Within HSE, SiGeC2 in Ama2 (remark: doubtful: the cell and its end members may not have kept one structure) is found to have an alloy formation enthalpy from the Ama2 parent compounds SiC and GeC of 56.72 meV per atom.